Simulation summary

[r²SCAN+rVV10] GeO (Pmma): volume = 17 Å³/atom
[PBEsol] Ca2N2I (C2/c): energy of formation = -1.1 eV/atom
[vdW-DF-cx] TiNbSb (I4mm): bulk modulus = 148 GPa
[HSE06] barium selenide (P63/mmc): calculated band gap = 2.5 eV; vs expt.: BaSe (cubic): band gap = 3.6 eV (70 K, direct)
[LDA] GePbC2 (P3m1): density of states within about 0.4 eV of the Fermi level = 0.123 states/eV per atom
[SG4] Rb2N2F (C2/m), [001], [010] shear strain component = +1.2%: density of states within about 0.2 eV of the Fermi level = 0.497 states/eV per atom
[PBEsol] ZrSi5N8 (I-4): mean electron mass = 1.01 m_e
[PET-OMat-S (machine-learned potential)] MgCu2In2S5 (Cc): volume = 22 Å³/atom